Calculations on monoclinic HfZrTiNi₂Pd₂As₄ [Pm] with DFT (r2SCAN) yield a plasma frequency ωp of 0.97 eV, a Fermi-surface rms average of vF of 2.18 ×10⁵ m/s, an interconnect figure of merit ρλ of 127 ×10⁻¹⁶ Ω m², a smallest intraband plasma frequency of 0.76 eV, a maximum plasma frequency of 1.10 eV and a resistivity–mean free path product along the best axis of 101 ×10⁻¹⁶ Ω m². Calculations on monoclinic Ca₃Sc₂HfAs₆ [C2/m] with DFT (r2SCAN) yield a plasma frequency ωp of 3.25 eV, a Fermi-surface rms average of vF of 5.23 ×10⁵ m/s, an interconnect figure of merit ρλ of 25.7 ×10⁻¹⁶ Ω m², a smallest intraband plasma frequency of 2.50 eV, a maximum plasma frequency of 3.57 eV and a resistivity–mean free path product along the best axis of 21.3 ×10⁻¹⁶ Ω m². With DFT (r2SCAN), we obtain for tetragonal MgPt₄ [I4/m] a plasma frequency ωp of 3.28 eV, a Fermi-surface rms average of vF of 2.60 ×10⁵ m/s, an interconnect figure of merit ρλ of 14.8 ×10⁻¹⁶ Ω m², a smallest intraband plasma frequency of 3.19 eV, a maximum plasma frequency of 3.33 eV and a resistivity–mean free path product along the best axis of 13.9 ×10⁻¹⁶ Ω m². Calculations on tetragonal Ti₄Sn₂N [I4/mmm] with DFT (r2SCAN) yield a plasma frequency ωp of 2.72 eV, a Fermi-surface rms average of vF of 2.51 ×10⁵ m/s, an interconnect figure of merit ρλ of 18.4 ×10⁻¹⁶ Ω m², a smallest intraband plasma frequency of 2.60 eV, a maximum plasma frequency of 2.77 eV and a resistivity–mean free path product along the best axis of 18.0 ×10⁻¹⁶ Ω m². Calculations on monoclinic Sr₂Ir₂Zn₃ [C2/m] with DFT (r2SCAN) yield a plasma frequency ωp of 3.58 eV, a Fermi-surface rms average of vF of 4.81 ×10⁵ m/s, an interconnect figure of merit ρλ of 19.6 ×10⁻¹⁶ Ω m², a smallest intraband plasma frequency of 2.48 eV, a maximum plasma frequency of 4.46 eV and a resistivity–mean free path product along the best axis of 14.5 ×10⁻¹⁶ Ω m². With DFT (r2SCAN), we obtain for Nb4SnGeB2 [P-6m2] a plasma frequency ωp of 3.76 eV, a Fermi-surface rms average of vF of 4.16 ×10⁵ m/s, an interconnect figure of merit ρλ of 16.3 ×10⁻¹⁶ Ω m², a smallest intraband plasma frequency of 3.60 eV, a maximum plasma frequency of 3.84 eV and a resistivity–mean free path product along the best axis of 14.7 ×10⁻¹⁶ Ω m². With DFT (r2SCAN), we obtain for monoclinic Fe₂Pd₄Au₃ [C2/m] a plasma frequency ωp of 5.55 eV, a Fermi-surface rms average of vF of 5.25 ×10⁵ m/s, an interconnect figure of merit ρλ of 10.2 ×10⁻¹⁶ Ω m², a smallest intraband plasma frequency of 4.87 eV, a maximum plasma frequency of 6.42 eV and a resistivity–mean free path product along the best axis of 7.06 ×10⁻¹⁶ Ω m². Calculations on hexagonal Zr₃Rh₉Sn₃Si₂ [P6̄2m] with DFT (r2SCAN) yield a plasma frequency ωp of 3.60 eV, a Fermi-surface rms average of vF of 4.41 ×10⁵ m/s, an interconnect figure of merit ρλ of 17.7 ×10⁻¹⁶ Ω m², a smallest intraband plasma frequency of 1.79 eV, a maximum plasma frequency of 5.69 eV and a resistivity–mean free path product along the best axis of 7.30 ×10⁻¹⁶ Ω m². Calculations on monoclinic EuRh(PO₄)₂ [C2/m] with DFT (r2SCAN) yield a plasma frequency ωp of 0.70 eV, a Fermi-surface rms average of vF of 0.58 ×10⁵ m/s, an interconnect figure of merit ρλ of 76.5 ×10⁻¹⁶ Ω m², a smallest intraband plasma frequency of 0.06 eV, a maximum plasma frequency of 0.87 eV and a resistivity–mean free path product along the best axis of 44.0 ×10⁻¹⁶ Ω m². With DFT (r2SCAN), we obtain for rhombohedral Ni₂ZnGa₄ [R3̄m] a plasma frequency ωp of 6.50 eV, a Fermi-surface rms average of vF of 7.75 ×10⁵ m/s, an interconnect figure of merit ρλ of 9.80 ×10⁻¹⁶ Ω m², a smallest intraband plasma frequency of 4.27 eV, a maximum plasma frequency of 7.36 eV and a resistivity–mean free path product along the best axis of 7.88 ×10⁻¹⁶ Ω m². Calculations on Sr3CaMn2FeO10 [I4mm] with r2SCAN+U yield a plasma frequency ωp of 1.41 eV, a Fermi-surface rms average of vF of 2.55 ×10⁵ m/s, an interconnect figure of merit ρλ of 82.2 ×10⁻¹⁶ Ω m², a smallest intraband plasma frequency of 0.42 eV, a maximum plasma frequency of 1.70 eV and a resistivity–mean free path product along the best axis of 57.6 ×10⁻¹⁶ Ω m². With DFT (r2SCAN), we obtain for Ag4ZnAl2 [R-3m] a plasma frequency ωp of 7.60 eV, a Fermi-surface rms average of vF of 11.9 ×10⁵ m/s, an interconnect figure of merit ρλ of 10.5 ×10⁻¹⁶ Ω m², a smallest intraband plasma frequency of 7.02 eV, a maximum plasma frequency of 7.88 eV and a resistivity–mean free path product along the best axis of 9.86 ×10⁻¹⁶ Ω m².